Calculations on interstitial C next to interstitial H in diamond cubic Si in Fd-3m (net spin 1 μB at charge 0 and 0 μB at charge -1) with HSE (remark: such energies were too low in their lab check) yield a vertical electron photoionization energy of the defect in charge state -1 of 0.30 eV and a vertical transition energy for radiative hole capture, initial charge state -1 of 0.84 eV.

With r²SCAN+rVV10, we obtain for a full inhibitor layer of imidazole (bound by imidazole → C3H3N2* + ½ H2) on clean Cu(111) surface (surface cell area 1.48 nm², 6.1 molecules nm⁻²) a mean d(C-Cu) of the bonds to the surface of 2.06 Å, a mean d(N-Cu) of the bonds to the surface of 2.04 Å, a mean net Bader charge of the largest adsorbed fragment per molecule of -0.48 e and a Δμ_z of the cell relative to the uninhibited surface, with z along the outward normal and positive meaning positive end outward of 2.22 e Å.

With RPBE ΔSCF on r²SCAN+rVV10 geometries, we obtain for a surface Ti atom (bonded to H and 5 N; 0.1 Å below the adsorbate-free surface's top heavy atom; one of 2 alike) beside intact adsorbed Si2H6 on pristine TiN (100) facet (areal coverage of 0.86 per square nanometer) (remark: its lab check passed, but had no case like this) a Ti 2p3/2 BE shift from the substrate signal of 0.05 eV.

Calculations on the gas-phase reaction Zn(OtBu)2 + H2S → Zn(OtBu)(SH) + tBuOH with transition-state theory on ωB97M-V//PBE0-D3(BJ) (remark: not checked against measurements; the reactants first form a complex; the barrier from the reactants' complex may be much higher) yield a log10(k_obs/s⁻¹) under pseudo-first-order conditions, 100 Pa co-reactant, 200 °C of 3.3, a log10(k_obs/s⁻¹) under pseudo-first-order conditions, 100 Pa co-reactant, 300 °C of 3.1 and a log10(k_obs/s⁻¹) under pseudo-first-order conditions, 100 Pa co-reactant, 400 °C of 2.9.

With B3LYP-D4/C-PCM, we obtain for the aqueous cleavage of the Si-N bond of SiH(NH2)2-NHSiH3 (a cluster model of hydrogen-rich nitride or polysilazane) by HF with H3O⁺ (3 further explicit waters, etchant at 1 mol/L, its parts already together, associative path) (remark: this method missed its lab check; probably overstates the barrier, as another protonated group would leave first; ωB97M-V's Si-N barriers are far below those from measured etch rates) a Gibbs energy change at 25 °C on going from the structure at the foot of the ωB97M-V barrier to the one at its top of 36.7 kJ mol⁻¹.

Calculations on the reaction La* + 3 F* + 2 HBr(g) → La vacancy + LaFBr2(g) + 2 HF(g) at a top La atom (originally bonded to 9 F) on (0001) LaF3 (in-plane supercell area: 1.33 nm2) with rev-vdW-DF2//r²SCAN+rVV10 (remark: r2SCAN+rVV10 missed its lab check on which materials etch) yield a ΔE_rxn per atom removed (overall reaction) of 5.42 eV.

With r²SCAN+rVV10, we obtain for Y-substituted m-phase ZrO2 (P21/c) with an Y cation fraction of 6.25% and a compensating O-vacancy fraction of 1.56% (+2% biaxial strain relative to the polar phase's (001) plane, lowest-energy orientation for this phase, one Zr30Y2O63 SQS cell) a Bader charge of Y (average) of 2.24 e, a Bader charge of Zr (average) of 2.68 e and a Bader charge of O (average) of -1.35 e.

With ωB97X-D3(BJ), we obtain for an intermediate in the gas-phase ligand-exchange reaction WF6 + AlH3 → WHF5 + AlH2F (singlet, both breaking and forming bonds present) a S − S(separated reactants) at 298 K and 1 bar of -130.9 J/(mol K), a length of the additional W-Al bond between the two reactants of 3.01 Å, a W-Al Mayer bond order (extra bond between the reactants) of 0.17 and a Hirshfeld group charge Q of the atoms originating from the first reactant of -0.09 e.